Relaxed structures from a DFT study of the reaction O-Al(OH)(OiPr)* + H2O → O-Al(OH)2* + iPrOH (co-reactant's ligand exchange; following O-H* + AlMe2(OiPr) → O-AlMe(OiPr)* + CH4 and then O-AlMe(OiPr)* + H2O → O-Al(OH)(OiPr)* + CH4; the grafted Al is bonded to one O and one OH of the surface) on α-cristobalite SiO2(101) with 4.9 single silanols per nm²

They can include metastable forms, forms that only their symmetry keeps from distorting, and reference structures, such as a clean host or a free molecule. Many lattices were held, and may come from another functional. Learned potentials proposed many of the starting structures, and made any amorphous part.

A slab (1 Al, 3 C, 25 H, 67 O and 32 Si atoms), relaxed in r2SCAN+rVV10 with the first 40 atoms held:
128
Lattice="12.8567 0 0 -2.0524 12.6918 0 0 0 25" pbc="T T F"
H 7.08 2.814 6
H 3.353 5.987 6
H -0.375 9.16 6
H 8.755 12.333 6
H 1.73 0.184 6.474
H 10.859 3.357 6.474
H 7.132 6.53 6.474
H 3.405 9.703 6.474
O 5.86 1.102 7.332
O 2.133 4.275 7.332
O 11.262 7.448 7.332
O 7.535 10.621 7.332
Si 6.589 2.542 7.355
Si 2.862 5.715 7.355
Si -0.866 8.888 7.355
Si 8.264 12.061 7.355
Si 2.254 0.294 7.843
O 9.266 0.518 7.774
Si 11.383 3.467 7.843
O 5.539 3.691 7.774
Si 7.656 6.64 7.843
O 1.812 6.864 7.774
Si 3.929 9.813 7.843
O 10.942 10.037 7.774
O 0 2.816 7.898
O 9.129 5.989 7.898
O 5.402 9.162 7.898
O 1.675 12.335 7.898
Si 5.232 0.017 8.345
O 2.383 1.84 8.29
Si 1.505 3.19 8.345
O 11.512 5.013 8.29
Si 10.634 6.363 8.345
O 7.785 8.186 8.29
Si 6.907 9.536 8.345
O 4.058 11.358 8.29
O 7.806 2.577 8.414
O 4.078 5.75 8.414
O 0.351 8.923 8.414
O 9.48 12.096 8.414
Si 1.642 8.061 8.845
Si 9.109 1.722 8.851
O 10.408 2.678 8.865
Si 5.378 4.891 8.856
O 6.678 5.852 8.864
O 2.955 9.011 8.869
Si 10.788 11.237 8.858
O -0.775 12.201 8.864
O 5.233 0.676 9.817
O 1.548 3.853 9.811
O 10.634 7.025 9.821
O 6.909 10.143 9.843
O 1.355 7.453 10.308
O 8.952 1.152 10.361
O 5.21 4.304 10.351
O 10.661 10.655 10.364
O 0.104 2.18 11.208
Si 4.574 0.445 11.269
Si 0.88 3.602 11.251
O 9.183 5.39 11.253
Si 9.999 6.788 11.28
Si 6.301 9.956 11.321
O 1.817 11.685 11.289
O 5.505 8.564 11.447
O 3.551 1.632 11.631
O -0.163 4.793 11.574
O 5.304 11.196 11.635
O 8.999 7.998 11.681
O 3.4 6.955 11.848
Si 1.937 7.635 11.804
Si 9.469 1.408 11.877
Si 5.674 4.525 11.889
Si -1.679 10.892 11.889
O 7.152 3.916 12.147
O 10.925 0.783 12.155
O 9.563 2.975 12.234
O 2.119 9.194 12.159
O -0.22 10.282 12.188
O -1.593 12.466 12.227
O 5.794 0.529 12.346
O 5.791 6.091 12.261
Si 12.486 1.147 12.368
O 2.025 3.631 12.386
Si 8.69 4.329 12.381
O 11.178 6.789 12.387
Si 4.854 7.406 12.391
O 7.509 10.051 12.398
Si 1.358 10.599 12.423
Si -0.366 5.906 12.733
Si 5.068 12.393 12.682
O 8.409 0.643 12.848
Si 3.334 2.761 12.791
O 4.625 3.742 12.834
O 0.923 6.88 12.822
Si 8.82 9.176 12.774
O 10.107 10.14 12.848
O -0.112 1.827 13.825
O 8.92 4.991 13.854
O 4.688 7.876 13.917
O 1.766 11.155 13.86
H 0.807 1.795 14.142
O -0.727 5.177 14.147
O 2.973 2.103 14.214
H 9.837 4.979 14.167
O 4.696 11.719 14.161
H -0.335 4.309 14.305
H 5.231 8.573 14.324
O 8.503 8.565 14.263
H 8.647 7.619 14.387
H 5.342 11.044 14.54
H 3.63 1.506 14.689
H 6.908 1.985 14.845
Al 2.989 11.632 14.974
H 5.587 3.108 15.201
H 7.025 9.487 15.167
O 6.111 9.827 15.186
O 4.709 0.574 15.448
C 6.287 2.396 15.646
H 5.715 9.759 16.067
O 3.534 10.527 16.186
H 6.94 2.94 16.334
C 5.532 1.298 16.376
H 2.928 9.94 16.637
H 6.258 0.595 16.816
H 3.916 2.535 17.073
C 4.658 1.847 17.488
H 4.132 1.036 17.997
H 5.257 2.388 18.224

A slab (1 Al, 3 C, 25 H, 67 O and 32 Si atoms), relaxed in r2SCAN+rVV10 with the first 40 atoms held:
128
Lattice="12.8567 0 0 -2.0524 12.6918 0 0 0 25" pbc="T T F"
H 7.08 2.814 6
H 3.353 5.987 6
H -0.375 9.16 6
H 8.755 12.333 6
H 1.73 0.184 6.474
H 10.859 3.357 6.474
H 7.132 6.53 6.474
H 3.405 9.703 6.474
O 5.86 1.102 7.332
O 2.133 4.275 7.332
O 11.262 7.448 7.332
O 7.535 10.621 7.332
Si 6.589 2.542 7.355
Si 2.862 5.715 7.355
Si -0.866 8.888 7.355
Si 8.264 12.061 7.355
Si 2.254 0.294 7.843
O 9.266 0.518 7.774
Si 11.383 3.467 7.843
O 5.539 3.691 7.774
Si 7.656 6.64 7.843
O 1.812 6.864 7.774
Si 3.929 9.813 7.843
O 10.942 10.037 7.774
O 0 2.816 7.898
O 9.129 5.989 7.898
O 5.402 9.162 7.898
O 1.675 12.335 7.898
Si 5.232 0.017 8.345
O 2.383 1.84 8.29
Si 1.505 3.19 8.345
O 11.512 5.013 8.29
Si 10.634 6.363 8.345
O 7.785 8.186 8.29
Si 6.907 9.536 8.345
O 4.058 11.358 8.29
O 7.806 2.577 8.414
O 4.078 5.75 8.414
O 0.351 8.923 8.414
O 9.48 12.096 8.414
Si 1.644 8.063 8.844
Si 9.109 1.722 8.851
O 10.409 2.677 8.866
Si 5.378 4.894 8.858
O 6.681 5.851 8.865
O 2.955 9.012 8.87
Si 10.785 11.237 8.856
O -0.774 12.198 8.865
O 5.242 0.681 9.814
O 1.551 3.832 9.824
O 10.638 7.019 9.822
O 6.917 10.14 9.84
O 1.377 7.448 10.31
O 8.942 1.154 10.359
O 5.198 4.344 10.368
O 10.627 10.655 10.357
O 0.101 2.157 11.22
O 9.191 5.36 11.238
O 1.786 11.667 11.214
Si 4.568 0.418 11.254
Si 0.888 3.574 11.267
Si 9.99 6.769 11.275
Si 6.287 9.932 11.306
O 5.483 8.533 11.383
O 3.552 1.607 11.631
O -0.143 4.775 11.592
O 5.283 11.167 11.608
O 8.977 7.968 11.665
Si 1.918 7.641 11.818
Si 9.447 1.39 11.882
Si 5.663 4.536 11.911
O 3.384 6.98 11.947
Si -1.72 10.868 11.885
O 10.906 0.769 12.149
O 7.141 3.928 12.146
O -0.252 10.254 12.14
O 2.105 9.201 12.174
O -1.621 12.437 12.249
O 5.77 0.47 12.349
O 9.538 2.954 12.26
O 5.77 6.095 12.338
Si 12.465 1.125 12.375
O 2.026 3.585 12.413
Si 8.684 4.321 12.381
O 11.166 6.765 12.385
Si 4.865 7.43 12.409
O 7.478 10.011 12.398
Si 1.315 10.608 12.368
Si -0.376 5.893 12.741
Si 5.055 12.342 12.684
O 8.387 0.609 12.836
Si 3.347 2.723 12.803
O 4.624 3.723 12.843
O 0.897 6.891 12.83
Si 8.789 9.131 12.777
O 10.077 10.101 12.84
O -0.145 1.81 13.833
O 8.902 5.006 13.845
O 1.708 11.213 13.784
O 4.909 8 13.93
O 4.705 11.649 14.142
H 0.763 1.75 14.172
O 3.019 2.051 14.229
H 9.813 5 14.174
O -0.725 5.169 14.158
O 8.472 8.506 14.249
H -0.358 4.288 14.303
H 8.532 7.548 14.347
H 4.2 8.565 14.272
H 5.443 11.04 14.638
H 3.642 1.423 14.689
H 6.949 1.733 14.936
Al 2.997 11.514 14.885
H 6.761 9.545 15.014
H 5.63 2.879 15.23
O 6.216 10.218 15.459
O 4.702 0.377 15.557
C 6.316 2.174 15.71
O 3.46 10.099 15.805
H 5.466 9.753 15.873
H 6.961 2.735 16.392
H 2.823 9.648 16.361
C 5.537 1.108 16.464
H 6.252 0.409 16.931
H 3.94 2.398 17.1
C 4.661 1.707 17.548
H 4.106 0.925 18.073
H 5.262 2.257 18.277

A slab (1 Al, 3 C, 23 H, 66 O and 32 Si atoms), relaxed in r2SCAN+rVV10 with the first 40 atoms held:
125
Lattice="12.8567 0 0 -2.0524 12.6918 0 0 0 25" pbc="T T F"
H 7.08 2.814 6
H 3.353 5.987 6
H -0.375 9.16 6
H 8.755 12.333 6
H 1.73 0.184 6.474
H 10.859 3.357 6.474
H 7.132 6.53 6.474
H 3.405 9.703 6.474
O 5.86 1.102 7.332
O 2.133 4.275 7.332
O 11.262 7.448 7.332
O 7.535 10.621 7.332
Si 6.589 2.542 7.355
Si 2.862 5.715 7.355
Si -0.866 8.888 7.355
Si 8.264 12.061 7.355
Si 2.254 0.294 7.843
O 9.266 0.518 7.774
Si 11.383 3.467 7.843
O 5.539 3.691 7.774
Si 7.656 6.64 7.843
O 1.812 6.864 7.774
Si 3.929 9.813 7.843
O 10.942 10.037 7.774
O 0 2.816 7.898
O 9.129 5.989 7.898
O 5.402 9.162 7.898
O 1.675 12.335 7.898
Si 5.232 0.017 8.345
O 2.383 1.84 8.29
Si 1.505 3.19 8.345
O 11.512 5.013 8.29
Si 10.634 6.363 8.345
O 7.785 8.186 8.29
Si 6.907 9.536 8.345
O 4.058 11.358 8.29
O 7.806 2.577 8.414
O 4.078 5.75 8.414
O 0.351 8.923 8.414
O 9.48 12.096 8.414
Si 5.382 4.895 8.843
Si 10.773 11.237 8.849
Si 9.106 1.718 8.853
O 10.409 2.675 8.865
O 6.682 5.85 8.868
Si 1.649 8.067 8.862
O 2.958 9.014 8.865
O -0.774 12.188 8.869
O 5.309 0.666 9.816
O 10.678 7.009 9.82
O 6.886 10.163 9.839
O 1.541 3.774 9.855
O 8.917 1.143 10.348
O 5.203 4.3 10.337
O 10.504 10.662 10.33
O 1.443 7.526 10.372
O 1.848 11.58 11.125
Si 4.633 0.322 11.23
O 9.243 5.309 11.2
O 0.056 2.108 11.276
Si 0.871 3.5 11.295
Si 10.016 6.732 11.258
Si 6.289 9.942 11.325
O 5.506 8.523 11.352
O 3.544 1.5 11.536
O 8.981 7.914 11.615
O -0.1 4.732 11.653
O 5.295 11.145 11.732
Si 11.073 10.813 11.836
Si 9.413 1.341 11.878
Si 5.715 4.522 11.854
Si 1.929 7.708 11.914
O -0.305 10.184 11.891
O 10.864 0.674 12.107
O 7.181 3.911 12.114
O 3.399 7.068 12.092
O 9.577 2.91 12.245
O 5.773 6.071 12.262
Si 1.194 10.644 12.3
O -1.656 12.365 12.276
O 5.738 0.412 12.401
Si 12.407 1.045 12.407
O 2.045 3.443 12.435
Si 8.734 4.28 12.35
O 11.175 6.726 12.386
Si 4.93 7.45 12.425
O 2.027 9.256 12.369
O 7.503 9.948 12.396
Si 3.431 2.665 12.629
O 8.336 0.638 12.846
O 4.67 3.673 12.78
Si -0.362 5.877 12.771
Si 8.79 9.045 12.763
O 10.09 10.008 12.837
Si 5.033 12.297 12.85
O 0.9 6.879 12.856
O 1.229 11.501 13.639
O 8.944 4.98 13.811
O -0.204 1.713 13.862
O 5.028 8.001 13.94
O 3.454 1.851 14.116
H 9.853 4.961 14.148
O -0.727 5.161 14.19
O 8.484 8.335 14.192
H -0.358 4.283 14.348
H 8.675 7.391 14.261
H 5.86 8.371 14.254
O 4.821 11.696 14.323
H 0.409 1.245 14.48
H 4.206 2.165 14.651
Al 3.189 0.066 14.785
H 4.005 11.942 14.812
O 1.614 0.364 15.442
O 4.633 0.005 15.721
H 6.833 1.468 15.778
H 5.494 2.634 15.789
H -0.933 12.337 15.841
C 6.016 1.87 16.384
C 5.101 0.743 16.847
H 6.445 2.404 17.235
H 4.64 12.047 17.26
H 4.238 1.173 17.381
C 3.781 12.484 17.777
H 3.121 11.673 18.089
H 6.192 0.315 18.668

A slab (1 Al, 17 H, 66 O and 32 Si atoms), relaxed in r2SCAN+rVV10 with the first 40 atoms held:
116
Lattice="12.8567 0 0 -2.0524 12.6918 0 0 0 25" pbc="T T F"
H 7.08 2.814 6
H 3.353 5.987 6
H -0.375 9.16 6
H 8.755 12.333 6
H 1.73 0.184 6.474
H 10.859 3.357 6.474
H 7.132 6.53 6.474
H 3.405 9.703 6.474
O 5.86 1.102 7.332
O 2.133 4.275 7.332
O 11.262 7.448 7.332
O 7.535 10.621 7.332
Si 6.589 2.542 7.355
Si 2.862 5.715 7.355
Si -0.866 8.888 7.355
Si 8.264 12.061 7.355
Si 2.254 0.294 7.843
O 9.266 0.518 7.774
Si 11.383 3.467 7.843
O 5.539 3.691 7.774
Si 7.656 6.64 7.843
O 1.812 6.864 7.774
Si 3.929 9.813 7.843
O 10.942 10.037 7.774
O 0 2.816 7.898
O 9.129 5.989 7.898
O 5.402 9.162 7.898
O 1.675 12.335 7.898
Si 5.232 0.017 8.345
O 2.383 1.84 8.29
Si 1.505 3.19 8.345
O 11.512 5.013 8.29
Si 10.634 6.363 8.345
O 7.785 8.186 8.29
Si 6.907 9.536 8.345
O 4.058 11.358 8.29
O 7.806 2.577 8.414
O 4.078 5.75 8.414
O 0.351 8.923 8.414
O 9.48 12.096 8.414
Si 9.108 1.72 8.854
O 10.408 2.676 8.867
Si 5.378 4.893 8.855
O 6.68 5.85 8.865
Si 1.65 8.063 8.85
O 2.953 9.021 8.866
Si 10.783 11.237 8.857
O -0.775 12.197 8.864
O 5.219 0.676 9.818
O 1.521 3.846 9.815
O 10.655 7.01 9.822
O 6.92 10.185 9.825
O 1.453 7.453 10.331
O 8.932 1.148 10.362
O 5.193 4.321 10.355
O 10.612 10.653 10.354
O 0.065 2.196 11.242
O 9.177 5.367 11.236
O 5.449 8.534 11.237
Si 4.523 0.465 11.258
Si 0.843 3.619 11.255
Si 9.972 6.779 11.259
Si 6.255 9.934 11.267
O 1.7 11.738 11.259
O 3.544 1.689 11.62
O -0.188 4.826 11.568
O 8.959 7.996 11.581
O 5.236 11.149 11.614
Si 9.416 1.384 11.893
Si 5.654 4.549 11.893
Si 1.924 7.701 11.861
Si 11.085 10.877 11.893
O 3.394 7.085 12.123
O 10.878 0.783 12.182
O 7.126 3.936 12.155
O 2.057 9.273 12.169
O -0.309 10.27 12.179
O -1.667 12.451 12.235
O 5.735 0.492 12.35
O 9.502 2.949 12.263
O 5.787 6.12 12.251
Si 12.439 1.147 12.39
O 1.996 3.674 12.381
Si 8.67 4.329 12.381
O 11.123 6.8 12.397
Si 4.933 7.483 12.372
O 7.408 9.969 12.4
Si 1.25 10.658 12.405
Si -0.404 5.937 12.731
Si 8.741 9.107 12.743
Si 5.003 12.34 12.665
O 8.347 0.585 12.836
Si 3.307 2.808 12.788
O 4.597 3.79 12.847
O 0.865 6.936 12.821
O 10.006 10.109 12.831
O -0.146 1.816 13.848
O 8.913 5.013 13.841
O 5.143 8.175 13.832
O 1.622 11.253 13.832
O -0.751 5.205 14.145
O 4.566 11.637 14.133
H 0.777 1.794 14.156
O 2.924 2.146 14.201
H 9.825 4.972 14.168
H 6.035 8.114 14.201
O 8.397 8.377 14.157
H -0.323 4.36 14.329
H 8.774 7.503 14.311
H 5.022 10.837 14.442
H 3.581 1.574 14.696
Al 2.831 11.659 14.984
O 4.645 0.621 15.434
H 5.036 0.985 16.228
O 3.316 10.548 16.18
H 2.843 9.76 16.44

A slab (1 Al, 17 H, 66 O and 32 Si atoms), relaxed in r2SCAN+rVV10 with the first 40 atoms held:
116
Lattice="12.8567 0 0 -2.0524 12.6918 0 0 0 25" pbc="T T F"
H 7.08 2.814 6
H 3.353 5.987 6
H -0.375 9.16 6
H 8.755 12.333 6
H 1.73 0.184 6.474
H 10.859 3.357 6.474
H 7.132 6.53 6.474
H 3.405 9.703 6.474
O 5.86 1.102 7.332
O 2.133 4.275 7.332
O 11.262 7.448 7.332
O 7.535 10.621 7.332
Si 6.589 2.542 7.355
Si 2.862 5.715 7.355
Si -0.866 8.888 7.355
Si 8.264 12.061 7.355
Si 2.254 0.294 7.843
O 9.266 0.518 7.774
Si 11.383 3.467 7.843
O 5.539 3.691 7.774
Si 7.656 6.64 7.843
O 1.812 6.864 7.774
Si 3.929 9.813 7.843
O 10.942 10.037 7.774
O 0 2.816 7.898
O 9.129 5.989 7.898
O 5.402 9.162 7.898
O 1.675 12.335 7.898
Si 5.232 0.017 8.345
O 2.383 1.84 8.29
Si 1.505 3.19 8.345
O 11.512 5.013 8.29
Si 10.634 6.363 8.345
O 7.785 8.186 8.29
Si 6.907 9.536 8.345
O 4.058 11.358 8.29
O 7.806 2.577 8.414
O 4.078 5.75 8.414
O 0.351 8.923 8.414
O 9.48 12.096 8.414
Si 1.644 8.062 8.845
Si 9.107 1.72 8.855
O 10.409 2.674 8.868
Si 5.377 4.896 8.863
O 6.684 5.846 8.864
O 2.954 9.013 8.868
Si 10.783 11.238 8.853
O -0.775 12.197 8.864
O 5.239 0.673 9.82
O 1.54 3.825 9.826
O 10.649 7.005 9.824
O 6.957 10.15 9.836
O 1.391 7.443 10.312
O 10.601 10.657 10.346
O 8.923 1.15 10.363
O 5.183 4.389 10.387
O 0.066 2.16 11.222
O 9.207 5.326 11.236
O 5.51 8.463 11.249
O 1.738 11.674 11.198
Si 4.548 0.407 11.252
Si 0.864 3.571 11.265
Si 9.984 6.751 11.267
Si 6.311 9.869 11.281
O 3.561 1.614 11.641
O -0.159 4.778 11.589
O 8.965 7.953 11.616
O 5.274 11.083 11.59
Si 1.894 7.658 11.831
Si 9.405 1.36 11.898
Si 5.633 4.57 11.937
Si 11.092 10.869 11.878
O 3.364 7.01 12.009
O -0.3 10.245 12.119
O 10.874 0.764 12.164
O 7.113 3.967 12.156
O 2.063 9.221 12.166
O -1.651 12.438 12.242
O 9.466 2.917 12.303
O 5.752 0.406 12.353
Si 12.435 1.124 12.377
O 2.004 3.576 12.41
Si 8.664 4.319 12.39
O 5.72 6.118 12.419
O 11.148 6.76 12.389
Si 4.86 7.488 12.373
O 7.438 9.898 12.435
Si 1.258 10.617 12.353
Si 5.029 12.259 12.648
Si -0.395 5.892 12.743
O 8.352 0.528 12.833
Si 3.331 2.731 12.807
O 0.874 6.896 12.83
Si 8.796 9.067 12.79
O 10.026 10.113 12.823
O 4.601 3.736 12.855
O 4.939 8.373 13.745
O -0.169 1.809 13.834
O 8.881 5.021 13.845
O 1.619 11.242 13.768
O 4.617 11.48 14.089
H 0.738 1.745 14.174
O 2.994 2.06 14.232
H 9.793 5.056 14.169
O -0.735 5.162 14.159
O 8.683 8.373 14.243
H 5.037 10.611 14.237
H -0.38 4.275 14.296
H 8.471 7.434 14.279
H 4.284 8.302 14.45
H 3.628 1.459 14.699
Al 2.882 11.457 14.912
O 4.691 0.361 15.528
O 3.322 10.073 15.837
H 5.212 0.744 16.234
H 2.756 9.681 16.501

A slab (1 Al, 17 H, 66 O and 32 Si atoms), relaxed in r2SCAN+rVV10 with the first 40 atoms held:
116
Lattice="12.8567 0 0 -2.0524 12.6918 0 0 0 25" pbc="T T F"
H 7.08 2.814 6
H 3.353 5.987 6
H -0.375 9.16 6
H 8.755 12.333 6
H 1.73 0.184 6.474
H 10.859 3.357 6.474
H 7.132 6.53 6.474
H 3.405 9.703 6.474
O 5.86 1.102 7.332
O 2.133 4.275 7.332
O 11.262 7.448 7.332
O 7.535 10.621 7.332
Si 6.589 2.542 7.355
Si 2.862 5.715 7.355
Si -0.866 8.888 7.355
Si 8.264 12.061 7.355
Si 2.254 0.294 7.843
O 9.266 0.518 7.774
Si 11.383 3.467 7.843
O 5.539 3.691 7.774
Si 7.656 6.64 7.843
O 1.812 6.864 7.774
Si 3.929 9.813 7.843
O 10.942 10.037 7.774
O 0 2.816 7.898
O 9.129 5.989 7.898
O 5.402 9.162 7.898
O 1.675 12.335 7.898
Si 5.232 0.017 8.345
O 2.383 1.84 8.29
Si 1.505 3.19 8.345
O 11.512 5.013 8.29
Si 10.634 6.363 8.345
O 7.785 8.186 8.29
Si 6.907 9.536 8.345
O 4.058 11.358 8.29
O 7.806 2.577 8.414
O 4.078 5.75 8.414
O 0.351 8.923 8.414
O 9.48 12.096 8.414
Si 9.1 1.721 8.846
Si 1.647 8.063 8.842
O 10.41 2.667 8.87
Si 5.379 4.896 8.857
O 6.684 5.847 8.864
O 2.954 9.015 8.868
Si 10.782 11.239 8.857
O -0.774 12.197 8.863
O 5.247 0.679 9.818
O 1.558 3.791 9.844
O 10.658 6.981 9.84
O 6.97 10.149 9.834
O 8.834 1.151 10.336
O 1.414 7.438 10.311
O 5.186 4.368 10.37
O 10.611 10.676 10.36
O 5.552 8.425 11.233
O 1.766 11.664 11.177
Si 4.575 0.397 11.257
O 0.105 2.142 11.287
Si 0.926 3.537 11.306
O 9.268 5.259 11.253
Si 10.019 6.695 11.293
Si 6.335 9.837 11.277
O -0.088 4.759 11.625
O 5.284 11.033 11.6
O 3.591 1.587 11.686
O 8.992 7.883 11.67
Si 9.41 1.299 11.838
Si 1.953 7.659 11.815
O 10.872 0.645 11.918
Si 5.679 4.532 11.907
Si -1.742 10.859 11.894
O 3.415 6.999 11.996
O 7.152 3.889 12.079
O 2.113 9.223 12.146
O -0.268 10.241 12.1
O 9.522 2.842 12.305
Si 1.29 10.611 12.333
O -1.66 12.414 12.324
O 5.788 0.374 12.35
Si 12.375 1.073 12.36
Si 8.693 4.237 12.378
O 5.791 6.082 12.381
O 11.18 6.677 12.423
Si 4.921 7.445 12.368
O 7.472 9.865 12.42
O 2.061 3.545 12.456
Si 5.061 12.225 12.643
O 8.398 0.475 12.82
O 4.656 3.727 12.847
Si -0.312 5.888 12.76
O 0.936 6.913 12.831
Si 8.825 9.039 12.805
O 10.076 10.051 12.828
Si 3.396 2.705 12.86
O 1.658 11.23 13.748
O 5.04 8.261 13.773
O 12.412 1.68 13.861
O 8.82 4.905 13.854
H 12.079 2.572 13.995
O 4.67 11.47 14.102
H 9.703 5.094 14.193
O -0.567 5.179 14.21
O 3.166 2.088 14.315
O 8.711 8.409 14.289
H 5.157 10.649 14.298
H 8.127 7.654 14.406
H 4.297 8.451 14.369
H 3.75 1.432 14.749
H 0.209 4.938 14.725
Al 2.926 11.351 14.895
O 3.385 9.851 15.633
O 4.742 0.182 15.66
H 5.311 0.54 16.341
H 2.853 9.415 16.298

A slab (1 Al, 17 H, 66 O and 32 Si atoms), relaxed in r2SCAN+rVV10 with the first 40 atoms held:
116
Lattice="12.8567 0 0 -2.0524 12.6918 0 0 0 25" pbc="T T F"
H 7.08 2.814 6
H 3.353 5.987 6
H -0.375 9.16 6
H 8.755 12.333 6
H 1.73 0.184 6.474
H 10.859 3.357 6.474
H 7.132 6.53 6.474
H 3.405 9.703 6.474
O 5.86 1.102 7.332
O 2.133 4.275 7.332
O 11.262 7.448 7.332
O 7.535 10.621 7.332
Si 6.589 2.542 7.355
Si 2.862 5.715 7.355
Si -0.866 8.888 7.355
Si 8.264 12.061 7.355
Si 2.254 0.294 7.843
O 9.266 0.518 7.774
Si 11.383 3.467 7.843
O 5.539 3.691 7.774
Si 7.656 6.64 7.843
O 1.812 6.864 7.774
Si 3.929 9.813 7.843
O 10.942 10.037 7.774
O 0 2.816 7.898
O 9.129 5.989 7.898
O 5.402 9.162 7.898
O 1.675 12.335 7.898
Si 5.232 0.017 8.345
O 2.383 1.84 8.29
Si 1.505 3.19 8.345
O 11.512 5.013 8.29
Si 10.634 6.363 8.345
O 7.785 8.186 8.29
Si 6.907 9.536 8.345
O 4.058 11.358 8.29
O 7.806 2.577 8.414
O 4.078 5.75 8.414
O 0.351 8.923 8.414
O 9.48 12.096 8.414
Si 9.108 1.72 8.855
O 10.408 2.677 8.867
Si 5.378 4.893 8.855
O 6.68 5.85 8.864
Si 1.65 8.063 8.851
O 2.952 9.021 8.865
Si 10.783 11.237 8.858
O -0.775 12.198 8.864
O 5.216 0.672 9.82
O 1.519 3.846 9.814
O 10.651 7.01 9.821
O 6.923 10.187 9.823
O 1.453 7.455 10.333
O 8.931 1.149 10.363
O 5.194 4.326 10.357
O 10.612 10.657 10.357
O 0.059 2.194 11.237
O 9.172 5.366 11.235
O 5.446 8.534 11.229
Si 4.52 0.464 11.26
Si 0.838 3.617 11.253
Si 9.968 6.779 11.259
Si 6.253 9.934 11.262
O 1.695 11.738 11.267
O 3.544 1.691 11.619
O -0.193 4.824 11.565
O 8.954 7.995 11.581
O 5.233 11.15 11.606
Si 9.41 1.384 11.896
Si 5.65 4.553 11.897
Si 1.92 7.703 11.865
Si 11.08 10.88 11.898
O 3.391 7.089 12.13
O 10.872 0.785 12.188
O 7.12 3.941 12.165
O 2.05 9.274 12.176
O -0.315 10.272 12.19
O -1.673 12.453 12.244
O 9.494 2.948 12.267
O 5.782 6.125 12.256
O 5.731 0.489 12.352
Si 12.434 1.151 12.391
O 1.99 3.67 12.382
Si 8.666 4.331 12.384
O 11.119 6.799 12.395
Si 4.93 7.49 12.37
O 7.403 9.968 12.398
Si 1.244 10.66 12.413
Si -0.408 5.935 12.728
Si 8.735 9.107 12.742
Si 4.999 12.335 12.663
O 8.341 0.582 12.837
Si 3.303 2.808 12.788
O 4.591 3.793 12.848
O 0.861 6.933 12.82
O 10 10.109 12.831
O -0.148 1.828 13.845
O 8.917 5.019 13.841
O 5.147 8.195 13.825
O 1.616 11.254 13.841
O -0.757 5.203 14.141
O 4.564 11.618 14.125
H 0.773 1.798 14.157
O 2.923 2.144 14.201
H 9.83 4.975 14.164
H 6.039 8.128 14.194
O 8.389 8.376 14.155
H -0.329 4.357 14.325
H 8.763 7.5 14.308
H 5.008 10.802 14.41
H 3.586 1.577 14.693
Al 2.834 11.66 14.984
O 4.661 0.629 15.415
H 5.076 1.009 16.19
O 3.314 10.553 16.185
H 2.801 9.812 16.5
